Calculated properties

Within DFT (PBEsol), Pb incorporated on the As sublattice (PbAs) (next to 2 Si) in As4Ba3Si2 in C2/c (1 in 16) is found to have a total spin magnetic moment of the cell of 1 Bohr magnetons and a max. atomic spin moment ms of 0.192 Bohr magnetons.
Within DD-RSH-CAM, Ge incorporated on the Bi sublattice (GeBi) in BiCa4ITe2 in I4/mmm (1 in 4) is found to have a total spin magnetic moment of the cell of 1 Bohr magnetons and a max. atomic spin moment ms of 0.256 Bohr magnetons.
Within DFT-LDA, S incorporated on the Cl sublattice (SCl) (site 1 of 6) in Cl3KTc in Cc (1 in 24) is found to have a total spin magnetic moment of the cell of 1 Bohr magnetons and a max. atomic spin moment ms of 0.441 Bohr magnetons.
Within mBJ, O incorporated on the F sublattice (OF) (site 1 of 3) in CaF5Pd in C2/c (10% O) is found to have a total spin magnetic moment of the cell of 1 Bohr magnetons and a max. atomic spin moment ms of 0.733 Bohr magnetons.